- NiSi$_{0.5}$Ge$_{0.5}$(010)/Si$_{0.5}$Ge$_{0.5}$(001) interface with Sc substituted for Ni, 1.62×10¹⁴ atoms/cm²: r²SCAN (remark: another sort of site lies lower; a lone dopant may differ; an idealized interface; this method failed its lab check) ΔE (substituting for Si in bulk Si$_{0.5}$Ge$_{0.5}$, relative to the main interface site) 2.86 eV, ΔE (interstitial in Si$_{0.5}$Ge$_{0.5}$ interior minus main interface site) 2.80 eV, E$_{rel}$ (Ni site, NiSi$_{0.5}$Ge$_{0.5}$ atomic layer 2, main interface site = 0) 0.00 eV, solute energy measured from the principal interface site (substitutional for Ge, third NiSi$_{0.5}$Ge$_{0.5}$ atomic plane) -0.01 eV, ΔE (substituting for Ni in bulk NiSi$_{0.5}$Ge$_{0.5}$, relative to the main interface site) 1.51 eV, ΔE (substituting for Ge in bulk NiSi$_{0.5}$Ge$_{0.5}$, relative to the main interface site) 0.23 eV
- Ir(001) on Ca-ended CaZrO3(010) (orthorhombic perovskite structure): r²SCAN+rVV10 (remark: this method failed a lab check: a work of adhesion's change between two substrates) separation work 1.49 J m⁻², adhesion work (no more than twice the surface energy of the metal) 1.49 J m⁻², Young contact angle θ$_Y$ 126 degrees
- amorphous Sc$_2$Zr$_2$O$_7$/GaN: dielectric-dependent PBE0 (remark: a learned potential made the glass) calculated band gap of the dielectric 5.796 eV
- P-3m1 HfS2(0001) on R-3m MgCN2(01-12): r²SCAN+rVV10 ideal work of separation (W$_{sep}$) 0.32 J m⁻², shortest interfacial contact distance 3.06 Å, interface dipole barrier -0.18 eV
- ScB$_{12}$ in contact with c-BN(110): r²SCAN γ$_{int}$ 3.46 J m⁻²
- CrIr/amorphous HfO$_2$ interface: r²SCAN (remark: a learned potential made the glass) vacuum work function of the separated metal slab 4.389 eV, work of separation with slabs frozen at the interface geometry 2.890 J m⁻²
- Na(110) on top of NbC(001) (rock salt type): r²SCAN+rVV10 separation work 1.01 J m⁻², adhesion work (no more than twice the surface energy of the metal) 0.53 J m⁻², Young contact angle θ$_Y$ 0 degrees, metal–substrate distance 2.54 Å
- film of tetragonal V$_3$B$_2$(100) on monoclinic LuNbO$_4$(110): r²SCAN+rVV10 with HSE06 band edges (remark: this method failed a lab check: a barrier's change between two metals on one substrate) Φ$_{Bn}$ 0.75 eV, Φ$_{Bp}$ 4.45 eV
- WSSe on PtSSe: r²SCAN+rVV10 with HSE06 band edges CBO (WSSe relative to PtSSe) 0.536 eV
- Os(0001) on top of B-terminated Ta$_2$B(001) (CuAl2 type): r²SCAN+rVV10 separation work 5.68 J m⁻², adhesion work (no more than twice the surface energy of the metal) 5.68 J m⁻², Young contact angle θ$_Y$ 56 degrees, metal–substrate distance 1.51 Å
- Ag(001) on top of Nb$_2$C(0001) (anti-CdI2 type): r²SCAN+rVV10 separation work 3.10 J m⁻², adhesion work (no more than twice the surface energy of the metal) 2.59 J m⁻², Young contact angle θ$_Y$ 0 degrees, metal–substrate distance 2.34 Å
- film of orthorhombic BaAg$_2$(011) on hexagonal BeO(10-10): r²SCAN+rVV10 with HSE06 band edges (remark: this method failed a lab check: a barrier's change between two metals on one substrate) Φ$_{Bn}$ 4.07 eV, Φ$_{Bp}$ 5.53 eV